Calculations on a Cl atom (bonded to Si; Cl-Si 2.04 Å; one of 4 alike) of intact adsorbed Si2Cl6 on clean (100) surface of germanium with p(2×2) ordering of buckled dimers (at a coverage of 0.78/nm²) with HSE06 ΔSCF on r2SCAN+rVV10 geometries (remark: not checked against measurements; at best metastable, as a reacted form is lower) yield a Cl 2p3/2 BE shift (reference: Cl attached to Si in Si2Cl6 vapor) of -2.24 eV.

With HSE06 ΔSCF on r2SCAN+rVV10 geometries, we obtain for a Cl atom (in Cl3Si; bonded to Si; one of 3 alike) of reacted SiCl4 (split into Cl3Si (on O) and Cl (on Zn)) on fluorinated wurtzite ZnO(10-10), with 11.9 F per nm² (coverage 0.75 per nm²) (remark: not checked against measurements; the surface is metastable, as it has a lower form; other products may be lower) a Cl 2p3/2 BE shift (reference: Cl attached to Si in SiCl4 vapor) of 0.18 eV.